CaNiGeSi2 (space group I4mm); vdW-DF3-opt2; DOS near E$_{F}$ (about ±0.2 eV) 0.283 states/eV per atom
wurtzite ZnTe, under biaxial strain of +2.4% in the (0001) plane, other dimensions fixed; r2SCAN; average nearest-neighbour interatomic distance 2.677 angstrom; minimum first-shell coordination distance d$_{min}$ of Zn 2.677 angstrom; maximum first-shell bond length around zinc 2.694 angstrom
Ca$_{2}$Rh$_{3}$Mg (space group R-3m); HSE06; theoretical bandgap 0.00 eV
Au$_{3}$In (space group I4/mmm); WC; DOS near E$_{F}$ (about ±0.2 eV) 0.314 states/eV per atom; mean magnitude of the group velocity on the Fermi surface 11.14 10⁵ m/s
SrAgCuZn (space group R3m); PBEsol; compression modulus 50 GPa
RbKTl2Cl4 (space group P2/m); LDA (remark: doubtful); directionally averaged hole effective mass (harmonic mean) 1.322 m_0
MgZn$_{2}$Te$_{3}$ (space group P31m); evGW@r2SCAN; theoretical smallest direct gap 2.850 eV
K$_{2}$Mg$_{2}$SbBi (space group P4mm); PBEsol+D3(BJ) (remark: doubtful: it includes the strain energy of another functional's geometry); heat of formation -0.55 eV atom⁻¹
Na2Li2Cl3Br (space group P4/mmm); r2SCAN; volumetric mass density 2.471 g cm⁻³; average nearest-neighbour interatomic distance 2.728 angstrom; lattice constant a 5.456 angstrom; unit-cell parameter c 5.558 angstrom; average distance between Li and its 6 nearest neighbours 2.745 angstrom; average distance between Na and its 6 nearest neighbours 2.745 angstrom
AgMnInTe$_{3}$ (space group P1), biaxial ε$_{∥}$ = -1.5%, (100) plane; PBEsol; max. Γ phonon freq. (computed cell) 210.2 1/cm; maximum spin magnetic moment on a single atom 4.110 μB; strain energy E$_{s}$ 2.148 meV atom⁻¹; average in-plane normal stress (+ tensile, − compressive) -0.718 GPa
Mg3Zn2S5 (space group C2/m); r2SCAN; volumetric mass density 3.541 g cm⁻³; average nearest-neighbour interatomic distance 2.552 angstrom; lattice constant a 12.07 angstrom; unit-cell edge length b 3.642 angstrom; unit-cell parameter c 8.914 angstrom; ∠(a, c) of the conventional cell 119.4 °
CaPN (space group P21/m), on the lattice of CaAsN; PET-OMAD-S (machine-learned potential); lowest optical phonon frequency at Γ (imaginary shown as negative) 122.3 1/cm